Computed values

1. Co4Pd4PtNi4 in I4/m: r2SCAN near-Fermi-level density of states (DOS, window half-width ≈ 0.4 eV) 0.899 states/eV per atom, near-EF spin polarization -70.38 %, largest local magnetic moment (spin contribution) 2.097 μB
2. Y2Rh2Zn in C2/c: optB88-vdW calculated bandgap energy 0.00 eV